We ran vdW-DF on Bi2Cd4O in I4/mmm (on the lattice of Ca4Bi2O) and found that its density of states within about 0.2 eV of the Fermi level is 0.440 states/eV per atom.
We ran r2SCANh on stannite-type CuMn2InSe4 in I-42m and found that its calculated band gap is 1.81 eV.
When Hg2SO4 (mercurous sulfate) in P2/c (-1.2% biaxial strain in the (001) plane) is calculated with r2SCAN+D3(BJ), the energy relative to the unstrained cell is 1.088 meV/atom and the mean in-plane stress, positive in tension is -0.702 GPa.
We ran PBEsol on Mg8SSe7 in P3m1 (-1.5% biaxial strain in the (0001) plane) and found that its hole mass (harmonic mean over directions) is 0.728 m_e, its energy relative to the unstrained cell is 2.820 meV/atom and its mean in-plane stress, positive in tension is -1.172 GPa.